Simulation summary

| compound | symmetry | theory | remark | mixing energy relative to PbSiGe2 and PbSiC2 in the P-4m2 structure [meV per atom] |
|---|---|---|---|---|
| PbSiGeC | I212121 | vdW-DF-cx | doubtful: it includes the strain energy of another functional's geometry | 104.3 |